Computed values

DFT (PBEsol) gives the band of the O-H stretch of hydrogen-bonded OH bonded to Si (the lower in wavenumber of 2 such; one mode per cell) at the reacting site before the step O-Ru(C5H5)(CO)2* + H2O → O-Ru(OH)(CO)2* + CpH (earlier: RuCpEt(CO)2 binds at O-H and loses Et as C2H6) on α-cristobalite SiO₂(101) with a single-silanol density of 4.9 nm⁻² (1.6 nm² per periodic cell) an average length of the stretching bonds of 0.999 Å.